{"formula": "Sr₃Rh₇Ga₂", "sg": "R3̄m", "xc": "DFT-r2SCAN", "⟨q_Bader⟩(Sr) [e]": 1.32, "⟨q_Bader⟩(Rh) [e]": -0.68, "⟨q_Bader⟩(Ga) [e]": 0.41}